First-principles data

DFT (r2SCAN) predicts that a Ga atom (bonded to 4 O; 2.96 Å from the defect) at interstitial H (charge -1; as H on metal; nearest metals Zn at 1.6 Å, In at 2.1 Å, Zn at 2.1 Å, Ga at 3.0 Å and In at 3.2 Å) in amorphous InGaZnO4 of low density (4.75 g/cm³) (remark: not checked against measurements; a learned potential made the glass; usually not the lowest form at this charge; without the cell's charged background, about 0.2 eV higher per unit of positive charge; with the core hole its sign may differ) has an initial-state ΔBE(Ga 1s) vs. the Ga mean in the defect-free film of -0.23 eV and an initial-state ΔBE(Ga 1s) vs. the same atom without the defect of -0.02 eV.